Computed values

O at the fcc Ir Σ7 (321)[$\bar{1}$11] symmetric tilt GB (substitutional at an Ir site 0.8 Å from the GB plane, one solute per 0.83 nm²) was studied in r2SCAN (remark: this method missed its lab check; the solute relaxes over 1 Å off that site), where its solute segregation energy, referenced to a substitutional site in bulk Ir (negative values favour segregation) equals -0.85 eV.

interfacial Th in the Ir(111)/Ti-TiN(111) coincidence interface (Ti-terminated TiN) (A = 1.02 nm² per solute, coincidence lattice of 16:13 surface meshes, azimuthal rotation 13.9°, TiN strained by 0.8% and 0.8%) was studied in r2SCAN (remark: not checked against measurements; an idealized interface, with no sites tried inside the TiN), where its minimum segregation energy over all sites, relative to a substitutional site in bulk Ir (negative if bound) equals -0.70 eV.

the Ir(111)/Si-terminated 3C-SiC(111) coincidence interface containing S (A = 0.77 nm² per solute, coincidence lattice of 4:3 surface meshes, azimuthal rotation 30°, SiC strained by 1.9% and 1.9%) was studied in RPBE (remark: not checked against measurements; an idealized interface, with no sites tried inside the SiC), where its minimum segregation energy over all sites, relative to a substitutional site in bulk Ir (negative if bound) equals -1.08 eV.

F at the coincidence interface of Ir(111) with β-Si3N4(0001) (substituting for Ir 0.2 Å from the interface plane, one solute atom per 1.60 nm², matched at 25:3 surface cells, rotated by 30°, Si3N4 strained by 3.2% and 3.2%) was studied in r2SCAN (remark: not checked against measurements; an idealized interface, with no sites tried inside the Si3N4; the solute relaxes over 1 Å off that site), where its solute segregation energy, referenced to a substitutional site in bulk Ir (negative values favour segregation) equals -3.92 eV.

Cl at the Ir(111)/α-Al$_2$O$_3$(0001) coincidence interface with Al-terminated α-Al$_2$O$_3$ (A = 0.77 nm² per solute, coincidence lattice of 3:1 surface meshes, azimuthal rotation 30°, Al$_2$O$_3$ strained by -1.1% and -1.1%) was studied in RPBE (remark: not checked against measurements; an idealized interface, with no sites tried inside the Al2O3; the cell's two interfaces act on each other across the thin layer), where its minimum segregation energy over all sites, relative to a substitutional site in bulk Ir (negative if bound) equals -2.08 eV.